## cubic TiBrCl in F-43m, cubic
DFT (LDA) results
remark: doubtful: it includes the strain energy of another functional's geometry
energy relative to the ordered P4/nmm structure: -5.889 meV/atom

## Nb2CN in I4/mmm
DFT (LDA) results
remark: doubtful: it includes the strain energy of another functional's geometry
energy relative to the ordered P4/nmm structure: -9.221 meV/atom